Calculated properties

AM05 gives CuBiSe2 (space group R3m) (remark: doubtful: it includes the strain energy of another functional's geometry) a formation energy from the elements of -0.1 eV/atom. Experimentally, CuBiSe2 (phase not stated) has a formation enthalpy of -105.9 kJ/mol, or -0.2744 eV/atom (298 K, EMF).